{"compound": "NaTlPb2Br6", "space_group": "R3", "method": "r²SCAN+rVV10 shifted to the HSE06 gap", "index of refraction at 589 nm for light polarized perpendicular to the c-axis": 2.21, "c-axis refractive index at 589 nm": 2.19}
{"compound": "Ba2Cu5F14", "space_group": "C2/c", "method": "r²SCAN shifted to the HSE06 gap", "index of refraction at 589 nm for light polarized perpendicular to the ab-plane": 1.54, "index of refraction along b at a wavelength of 589 nm": 1.58, "refractive index n_a at 589 nm": 1.60}
{"compound": "Cs3OF", "space_group": "P21/m", "method": "r²SCAN+rVV10 shifted to the HSE06 gap", "index of refraction at 589 nm almost perpendicular to the ab-plane": 1.82, "index of refraction along b at a wavelength of 589 nm": 1.89, "RI at 589 nm (vibration direction 10° from a)": 2.01}
{"compound": "CaSn2S3", "space_group": "P-3m1", "method": "r²SCAN shifted to the HSE06 gap", "index of refraction at 589 nm for light polarized perpendicular to the c-axis": 4.20, "c-axis refractive index at 589 nm": 3.85}
{"compound": "Pr(OH)2Cl", "space_group": "P21/m", "method": "r²SCAN shifted to the HSE06 gap", "principal refractive index at 589 nm (axis close to the bc-plane normal)": 1.82, "index of refraction along b at a wavelength of 589 nm": 1.83, "refractive index (589 nm, 4° from c)": 1.84}
{"compound": "Hg3VO2F6", "space_group": "C2/m", "method": "r²SCAN+U+rVV10 shifted to the HSE06 gap", "RI at 589 nm (vibration direction 27° from a)": 1.79, "refractive index (589 nm, 40° from c)": 2.05, "index of refraction along b at a wavelength of 589 nm": 2.07}
{"compound": "CaLaAsTe", "space_group": "R3m", "method": "r²SCAN+rVV10 shifted to the HSE06 gap", "index of refraction at 589 nm for light polarized perpendicular to the c-axis": 3.79, "c-axis refractive index at 589 nm": 3.80}
{"compound": "Cs3WF7", "space_group": "P4/mbm", "method": "r²SCAN+U shifted to the HSE06 gap", "index of refraction at 589 nm for light polarized perpendicular to the c-axis": 1.58, "c-axis refractive index at 589 nm": 1.59}
{"compound": "BaFeN3", "space_group": "Pmc21", "method": "r²SCAN shifted to the HSE06 gap", "refractive index n_a at 589 nm": 1.36, "index of refraction along b at a wavelength of 589 nm": 4.67, "c-axis refractive index at 589 nm": 1.98}
{"compound": "Li12PuN6", "space_group": "R-3", "method": "r²SCAN shifted to the HSE06 gap", "index of refraction at 589 nm for light polarized perpendicular to the c-axis": 2.56, "c-axis refractive index at 589 nm": 2.40}
{"compound": "MnMo2S4", "space_group": "C2/m", "method": "r²SCAN shifted to the HSE06 gap", "index of refraction along b at a wavelength of 589 nm": 3.13, "RI at 589 nm (vibration direction 5° from a)": 3.64, "index of refraction at 589 nm almost perpendicular to the ab-plane": 4.44}
{"compound": "Cs2BaIn2Br6", "space_group": "C2/m", "method": "r²SCAN+rVV10 shifted to the HSE06 gap", "index of refraction along b at a wavelength of 589 nm": 1.87, "refractive index (589 nm, 7° from c)": 1.90, "principal refractive index at 589 nm (axis close to the bc-plane normal)": 2.15}
{"compound": "Ag2HfS3", "space_group": "Cmce", "method": "r²SCAN shifted to the HSE06 gap", "refractive index n_a at 589 nm": 3.09, "index of refraction along b at a wavelength of 589 nm": 3.34, "c-axis refractive index at 589 nm": 3.41}
{"compound": "beta-manganese pyrovanadate", "space_group": "C2/m", "method": "r²SCAN+U shifted to the HSE06 gap", "refractive index n at 589 nm for polarisation normal to (100)": 2.49, "index of refraction along b at a wavelength of 589 nm": 2.84, "c-axis refractive index at 589 nm": 2.92}
{"compound": "Pu(OH)2Br", "space_group": "P21/m", "method": "r²SCAN shifted to the HSE06 gap", "refractive index n at 589 nm for polarisation normal to (100)": 1.87, "index of refraction along b at a wavelength of 589 nm": 1.93, "c-axis refractive index at 589 nm": 1.94}
{"compound": "Ca3Ce2ThN6", "space_group": "C2/m", "method": "r²SCAN shifted to the HSE06 gap", "refractive index (589 nm, 35° from c)": 2.74, "index of refraction along b at a wavelength of 589 nm": 3.08, "RI at 589 nm (vibration direction 47° from a)": 3.11}
{"compound": "KCmO2", "space_group": "R-3m", "method": "r²SCAN shifted to the HSE06 gap", "index of refraction at 589 nm for light polarized perpendicular to the c-axis": 2.02, "c-axis refractive index at 589 nm": 1.89}
{"compound": "AgB2O4", "space_group": "I-42d", "method": "r²SCAN shifted to the HSE06 gap", "index of refraction at 589 nm for light polarized perpendicular to the c-axis": 2.81, "c-axis refractive index at 589 nm": 2.20}
{"compound": "C10H10Cl2N2", "space_group": "C2/c", "method": "r²SCAN+rVV10 shifted to the HSE06 gap", "index of refraction at 589 nm almost perpendicular to the ab-plane": 1.67, "RI at 589 nm (vibration direction 5° from a)": 2.05, "index of refraction along b at a wavelength of 589 nm": 2.12}
{"compound": "triclinic lithium titanyl phosphate", "method": "r²SCAN shifted to the HSE06 gap", "RI at 589 nm (vibration direction 35° from a)": 1.83, "refractive index (589 nm, 26° from c)": 1.84, "index of refraction at 589 nm along a principal axis tilted 4° from b": 2.04}
{"compound": "CaAl2TeO6", "space_group": "C2/c", "method": "r²SCAN shifted to the HSE06 gap", "index of refraction along b at a wavelength of 589 nm": 1.82, "RI at 589 nm (vibration direction 4° from a)": 1.88, "index of refraction at 589 nm almost perpendicular to the ab-plane": 1.93}
{"compound": "Pa2BrCl8", "space_group": "C2/m", "method": "r²SCAN+rVV10 shifted to the HSE06 gap", "refractive index (589 nm, 25° from c)": 1.50, "RI at 589 nm (vibration direction 17° from a)": 1.86, "index of refraction along b at a wavelength of 589 nm": 1.97}
{"compound": "Ra2AsCl", "space_group": "R-3m", "method": "r²SCAN+rVV10 shifted to the HSE06 gap", "index of refraction at 589 nm for light polarized perpendicular to the c-axis": 2.85, "c-axis refractive index at 589 nm": 2.70}
{"compound": "KH2PO4", "space_group": "I-42d", "method": "r²SCAN shifted to the HSE06 gap", "index of refraction at 589 nm for light polarized perpendicular to the c-axis": 1.55, "c-axis refractive index at 589 nm": 1.50, "experiment": "refractive index 1.49 (single crystal, at 1060 nm, in the basal plane, 293 K), refractive index 1.47 (single crystal, at 500 nm, along c)"}